First-principles data

Sc-doped, O-deficient tetragonal HfO₂ (P42/nmc) with Sc on 6.25% of cation sites and compensating vacancies on 1.56% of O sites, coherent with the (111) plane of the polar phase at +3% biaxial strain, in its own most stable orientation, one SQS supercell (Hf₃₀Sc₂O₆₃)
functional: r2SCAN+rVV10
remark: the tetragonal cell is distorted, and is tetragonal only on average
mean Bader charge of Sc: 2.11 e
mean Bader charge of Hf: 2.73 e
mean Bader charge of O: -1.37 e

polar orthorhombic (Pca21) Hf₀.₅Zr₀.₅O₂ with Sc on 6.25% of the cation sites and compensating vacancies on 1.56% of the O sites, coherent with the (001) plane of the polar phase at +3% biaxial strain, in its own most stable orientation, one SQS supercell (Hf₁₅Zr₁₅Sc₂O₆₃)
functional: r2SCAN+rVV10
mean Bader charge of Sc: 2.12 e
mean Bader charge of Hf: 2.73 e
mean Bader charge of Zr: 2.69 e
mean Bader charge of O: -1.36 e